First-principles data

At the HSE06 level, a Zr-for-Ti substitution in NiAs-type TiS (1/18 substitution) shows a mean density of states in a window of roughly ±0.4 eV centred on E_F of 0.373 states/eV per atom.

According to r2SCAN+D3(BJ)-ATM, a neutral Ti vacancy (next to 9 Al and 3 Ti) in Ti4NbAl5 [Cm] (30-atom cell) has a mean density of states in a window of roughly ±0.4 eV centred on E_F of 0.733 states/eV per atom.

At the HSE06 level, a Pb-for-Ta substitution (next to 8 Nb) in Ta4Nb5 [#164] (1/16 substitution) shows a mean density of states in a window of roughly ±0.4 eV centred on E_F of 1.008 states/eV per atom.

At the TASK level, Co3Ni [#139] shows a mean density of states in a window of roughly ±0.4 eV centred on E_F of 0.821 states/eV per atom, a spin polarization ratio near the Fermi energy of -72.28 % and a largest local magnetic moment (spin contribution) of 1.942 μB.

According to PBEsol, a Ba-for-Ca substitution in Ca2Rh3Pt [#166] (1/8 substitution) has a mean density of states in a window of roughly ±0.4 eV centred on E_F of 0.868 states/eV per atom.

At the HSE06 level, Al substituting for Zn (4-fold site) in Ba3Zn4Si4 [C2/m] (1 in 12) shows a mean density of states in a window of roughly ±0.4 eV centred on E_F of 0.239 states/eV per atom.

According to LDA, MgAg6Al [#123] has a mean density of states in a window of roughly ±0.4 eV centred on E_F of 0.280 states/eV per atom.

At the PBEsol level, a Ba-for-Sr substitution in Sr2TiAlO6 [#225] (1/8 substitution) shows a mean density of states in a window of roughly ±0.4 eV centred on E_F of 0.496 states/eV per atom.

At the r²SCAN level, Zr2TaTe6 [#12] shows a mean density of states in a window of roughly ±0.4 eV centred on E_F of 0.441 states/eV per atom.

According to r²SCAN, a Fe-for-Ni substitution (site 1 of 3) in Y4RhNi3 [#25] (1/12 substitution) has a mean density of states in a window of roughly ±0.4 eV centred on E_F of 0.694 states/eV per atom, a spin polarization ratio near the Fermi energy of -5.84 %, a total magnetization of the cell of 2.275 μB and a largest local magnetic moment (spin contribution) of 2.688 μB.

According to HSE06, MoCuAl2 [#65] has a mean density of states in a window of roughly ±0.4 eV centred on E_F of 0.291 states/eV per atom.

According to MS1, a neutral vacancy on the Ta sublattice (site 3 of 3) in Ta6Nb2CN3 [#10] (supercell of 24 atoms) has a mean density of states in a window of roughly ±0.4 eV centred on E_F of 0.410 states/eV per atom.